Within hybrid DFT (HSE06), a (V_O + 2H) defect near the interface of HfO₂ with the Si(001) substrate (6.5 Å deep in a-HfO₂ from interface 1 (top (001) surface of Si)) (remark: one site in one model; the passivant doesn't stay bonded at the defect; its depth differs with its charge; this method missed its lab check) is found to have a Fermi-contact term A_iso for Hf-177, atom of highest spin density, q = +3 of 111.7 MHz.